First-principles data

The (001) surface of TaNbIr (space group Cmmm) was studied in r²SCAN, where its CH4 adsorption energy ΔE_ads in the molecular state from r2SCAN equals -0.26 eV.

Within r²SCAN, the (001) surface plane of Sc3Hf2Sn3 intermetallic (space group No. 63) is found to have a CH4 adsorption energy ΔE_ads in the molecular state from r2SCAN of -0.38 eV.